[r2SCAN] In2TeSe in P-6m2: net magnetic moment = 0.00 μB per atom
[r²SCANh] TbSnO3Cl in C2/m (remark: 4f moments left out): net magnetic moment = 0.00 μB per atom
[r²SCAN+rVV10] 1T-cobalt ditelluride: net magnetic moment = 0.00 μB per atom
[optB86b-vdW] chalcopyrite cadmium silicon phosphide: net magnetic moment = 0.00 μB per atom
[r2SCAN] Co2P (dicobalt phosphide) in Pnma: net magnetic moment = 0.00 μB per atom
[r²SCAN+rVV10] urea (CH4ON2): net magnetic moment = 0.00 μB per atom
[r2SCAN] NaAg3Ga2 in P6/mmm: net magnetic moment = 0.00 μB per atom
[HSE06] SrZrGeO5 in C2/c: net magnetic moment = 0.00 μB per atom